Simulation summary

According to transition-state theory on rev-vdW-DF2//r²SCAN+rVV10, HfCl4 adsorbed on a full inhibitor layer of methanesulfonic acid (bound by MeSO3H → CH3SO3* + ½ H2; 5.7 per nm²), less one molecule per cell, on clean Ru(0001) surface (1.57 nm² cell, gas at 10 Pa) (remark: not checked against measurements; a better pose may have been missed; the inhibitors move aside, over an unknown barrier; with estimated vibrations) has a log10 of the equilibrium site occupancy (fraction of sites) by the intact molecule at 250 °C, neglecting reactions of -0.9.

According to transition-state theory on r²SCAN+rVV10, hexanethiol adsorbed on methylated amorphous SiO2 (a model of SiOCH), with 2.8 Si-CH3 and 1.4 OH per nm² (1.45 nm² cell, gas at 10 Pa) (remark: not checked against measurements; one patch of a glass that a learned potential made; the slab may have a lower form) has a log10 of the equilibrium site occupancy (fraction of sites) by the intact molecule at 250 °C, neglecting reactions of -6.1.

According to transition-state theory on optB88-vdW//r²SCAN+rVV10, MoO2Cl2 adsorbed on a full inhibitor layer of CF3C2H4SH (bound by CF3C2H4SH + OH* → C3H4SF3* + H2O; 2.7 per nm²), less one molecule per cell, on a-Al$_{2}$O$_{3}$ with a surface OH coverage of 7.2 per nm² (1.11 nm² cell, gas at 10 Pa) (remark: not checked against measurements; one patch of a glass that a learned potential made; the slab has a lower form; with estimated vibrations) has a log10 of the equilibrium site occupancy (fraction of sites) by the intact molecule at 400 °C, neglecting reactions of -3.8.

At the transition-state theory on rev-vdW-DF2//r²SCAN+rVV10 level, tetrakis(dimethylamido)titanium adsorbed on a full inhibitor layer of acetic acid (bound by AcOH + NH2* → C2H3O2* + NH3; 4.3 per nm²), less one molecule per cell, on non-crystalline Si$_{3}$N$_{4}$ with 4.3 surface NH$_{2}$ and 4.3 surface NH per square nanometer (1.16 nm² cell, gas at 10 Pa) (remark: not checked against measurements; one patch of a glass that a learned potential made; the slab has a lower form; with estimated vibrations) shows a log10 of the equilibrium site occupancy (fraction of sites) by the intact molecule at 250 °C, neglecting reactions of -9.0.

At the transition-state theory on optB88-vdW//r²SCAN+rVV10 level, MoF6 adsorbed on a full inhibitor layer of trimethoxy(propyl)silane (bound by Si(nPr)(OMe)3 → SiC5H13O2* + CH2O* + ½ H2; 2.0 per nm²) on clean W(110) surface (1.48 nm² cell, gas at 10 Pa) (remark: not checked against measurements; the adsorbed precursor is ionized, so this holds only at about one per cell; with estimated vibrations) shows a log10 of the equilibrium site occupancy (fraction of sites) by the intact molecule at 400 °C, neglecting reactions of 0.0.

At the transition-state theory on ωB97M-V//r²SCAN+rVV10 level, (cyclopentadienyl)tris(dimethylamido)hafnium adsorbed on a full inhibitor layer of CF3COOH (bound by CF3COOH + OH* → C2O2F3* + H2O; 4.2 per nm²) on amorphous HfO2 with 6.7 OH per nm² (1.19 nm² cell, gas at 10 Pa) (remark: not checked against measurements; one patch of a glass that a learned potential made; with estimated vibrations) shows a log10 of the equilibrium site occupancy (fraction of sites) by the intact molecule at 250 °C, neglecting reactions of -8.5.